Simulation summary

Formula  Symmetry  Method  Remark  E$_{mix}$ (ref. TaNb$_{3}$O$_{8}$ and TaTi$_{3}$O$_{8}$, both Pmmm) [meV/atom]
TaTi$_{2}$NbO$_{8}$ (tantalum titanium niobium oxide)  No. 47  PBEsol  doubtful: the cell and its end members may not have kept one structure  -14.00